## low-density amorphous structure of InGaZnO₄ at 4.75 grams per cubic centimetre, Ga atom (neighbours O at 1.86, 1.86 and 1.89 Å; H at 1.57 Å; nearest metal In at 2.97 Å; 1.57 Å from the defect) at an O vacancy holding one H (charge +1; as H on metal; the missing O was bonded to 2 In and 1 Ga; nearest metals Ga at 1.7 Å, In at 2.1 Å, Zn at 3.3 Å, In at 3.4 Å and In at 3.6 Å)
DFT-r2SCAN results
remark: not checked against measurements; a learned potential made the glass; includes a lasting rearrangement of the glass; without the cell's charged background, about 0.2 eV higher per unit of positive charge; with the core hole its sign may differ
initial-state Ga 1s core-level binding energy shift relative to the Ga average in the defect-free film: 0.01 eV
defect-induced initial-state shift in the Ga 1s binding energy of the same atom: 0.25 eV